HSEsol predicts that VSe2 (space group P-3m1) (+2.25% equibiaxial strain in (0001)) has a total magnetic moment per atom of 0.00 μB/atom.
DFT-PBE gives Ni a total magnetic moment per atom of 0.61 μB/atom. Experiment gives Ni (Fm-3m) a saturation moment per atom of 0.606 μB (at absolute zero).
DFT-PBE predicts that Pt5CoSi2Ge (space group Pm) has a total magnetic moment per atom of 0.08 μB/atom.
DFT (r2SCAN) predicts that NaV4Mn3O12 (space group P-1) has a total magnetic moment per atom of 0.90 μB/atom.